Calculated properties

Q: What does r2SCAN+rVV10 give for SrAu2Te2 (P-3m1)?
A: The Sr-projected ⟨ωph⟩ is 104 cm^-1, the Au-projected ⟨ωph⟩ is 63 cm^-1 and the Te-projected ⟨ωph⟩ is 104 cm^-1.

Task: estimate the DFT-r2SCAN result for KIn3Cr2O8(OH)6 (R-3m).
Answer: K-projected ⟨ωph⟩ 110 cm^-1, In-projected ⟨ωph⟩ 165 cm^-1, Cr-projected ⟨ωph⟩ 447 cm^-1, O-projected ⟨ωph⟩ 427 cm^-1 and H-projected ⟨ωph⟩ 1653 cm^-1

Q: What does r2SCAN+U give for barium strontium manganese oxide (BaSrMnO4) (I4mm)?
A: The Ba-projected ⟨ωph⟩ is 127 cm^-1, the Sr-projected ⟨ωph⟩ is 141 cm^-1, the Mn-projected ⟨ωph⟩ is 301 cm^-1 and the O-projected ⟨ωph⟩ is 371 cm^-1.

Q: What does DFT-r2SCAN give for zinc aluminum oxide (ZnAl4O7) (C2/c)?
A: The Zn-projected ⟨ωph⟩ is 182 cm^-1, the Al-projected ⟨ωph⟩ is 466 cm^-1 and the O-projected ⟨ωph⟩ is 505 cm^-1.